DFT results

compound & space group & case & functional & result \\
\hline
MgSiN$_2$ (magnesium silicon nitride) & No. 26 & - & HSE06 with spin-orbit coupling where it matters, over all directions & electron effective mass m* 0.39 m0 \\
MgAlBO$_4$ & No. 62 & ion: Cu, by: interstitial, directions: 3 & HSE06 (on a learned potential's structures, which DFT didn't relax again where its forces were small, with any size correction from that potential's own relaxations, and in HSE06's lattice) & energy barrier for interstitial copper migration in three dimensions with the HSE06 hybrid functional 1.7 eV \\
(11-21)-oriented Hf$_5$Pd$_3$ surface & No. 193 & - & r²SCAN & specific surface energy 1.81 J m⁻² \\
SbTe$_2$ & No. 12 & - & r2SCAN+D4 & cell volume per atom 33.7 Å3/atom \\
Hf$_6$Zr$_8$N$_{19}$ & No. 12 & - & r²SCAN & ρ 7.73 g/cm³; signed distance to the hull of all other phases (positive above) 61 meV per atom; cohesion energy 7.05 eV/atom; total density of states (TDOS) at E$_F$ 0.17 per eV per atom \\
Fe8Ga & I4/mmm & - & r²SCAN & ρ 7.97 g/cm³; signed distance to the hull of all other phases (positive above) 18 meV per atom; cohesion energy 4.50 eV/atom; total density of states (TDOS) at E$_F$ 0.54 per eV per atom \\
SrInNb$_2$O$_6$ & No. 225 & - & r²SCAN & computed electronic band gap 0.00 eV \\
Y2ZnSe4 & P63mc & - & r2SCAN+rVV10 & bulk modulus 62 GPa \\
B$_9$C$_2$N$_9$ & No. 6 & - & the study of doping limits (r2SCAN+rVV10, against HSE06's band edges) & p-type pinning energy relative to the VBM -0.56 eV; upper limit of the Fermi level under n-type doping, measured down from the CBM 0.21 eV \\
Ca$_8$Ga$_{12}$O$_{25}$(O$_2$) & No. 160 & (10-10)-oriented surface & r²SCAN & specific surface energy 1.14 J m⁻² \\
Ti$_3$Si$_4$Se & No. 119 & - & r²SCAN & cell volume per atom 15.2 Å3/atom \\
Ir$_2$SbAsS$_2$ & No. 146 & - & r2SCAN+rVV10 & cell volume per atom 17.4 Å3/atom \\
Be$_3$Al$_2$P$_4$ & No. 121 & - & r²SCAN & net spin moment 0.00 μB/atom \\
Ti$_3$O$_4$ & No. 12 & - & r2SCAN+U & ρ 4.51 g/cm³; signed distance to the hull of all other phases (positive above) 44 meV per atom \\
Mo4Al3B4 & Immm & (001) surface & r²SCAN & specific surface energy 1.14 J m⁻² \\
KC$_2$Sb & No. 11 & - & r²SCAN & net spin moment 0.00 μB/atom \\
(100)-oriented rock-salt tin telluride surface & No. 225 & - & r2SCAN+rVV10 & specific surface energy 0.34 J m⁻² \\
La2CoAlO6 & R-3 & - & r²SCAN & net spin moment 0.00 μB/atom \\
(010)-oriented Sr$_5$In surface & No. 62 & - & r²SCAN & N adsorption energy (r2SCAN) -1.81 eV \\
In4Nb3O6 & P-6m2 & - & r2SCAN+rVV10 & Young's modulus 155 GPa \\
Ca$_2$Ru$_2$Al$_2$B & No. 139 & partner: Al(001), face: (0 0 1) & a learned potential, on a structure that it relaxed and DFT didn't & MLIP work of adhesion W$_{ad}$ with Al(001) (MLIP-relaxed structure, no DFT relaxation) 1.52 J m⁻² \\
PbLa$_7$GaAl$_7$O$_{24}$ & No. 146 & - & r2SCANh & computed SOC-corrected band gap 1.50 eV; ρ 6.89 g/cm³; signed distance to the hull of all other phases (positive above) 36 meV per atom \\
ScMoCo2SiAs & Pmn21 & - & r2SCAN+rVV10 & ρ 7.46 g/cm³; signed distance to the hull of all other phases (positive above) 164 meV per atom; cohesion energy 5.27 eV/atom; total density of states (TDOS) at E$_F$ 0.35 per eV per atom \\
YCrWO6 & Pna21 & - & r²SCAN & ρ 6.79 g/cm³; signed distance to the hull of all other phases (positive above) -19 meV per atom; cohesion energy 6.50 eV/atom \\
PtSO$_4$ (platinum(II) sulfate) & No. 229 & - & r²SCAN & bulk modulus 41 GPa \\
BeSi4O9 & C2 & - & HSE06 with spin-orbit coupling where it matters, over all directions & electron effective mass m* 0.51 m0 \\
CoNi$_3$Al$_4$ & No. 229 & neutral Co-site vacancy & r2SCAN with the RPA's correction & RPA-corrected E$_f$(V_Co) 0.51 eV \\
ordered HfCoSb$_{0.5}$As$_{0.5}$ & No. 122 & - & r²SCAN & computed electronic band gap 1.36 eV \\
Y6Pt7Zn & R-3 & (10-10) surface & r²SCAN & work function Φ 3.26 eV \\
Na3Ti8N12 & P-3m1 & - & r²SCAN & net spin moment 0.00 μB/atom \\
Nb$_3$Sn (niobium-tin) & No. 123 & (100)-oriented surface & r²SCAN & specific surface energy 1.34 J m⁻² \\
Cd$_8$BeTe$_9$ & No. 21 & - & DD-RSH-CAM with spin-orbit coupling & computed electronic band gap 1.09 eV \\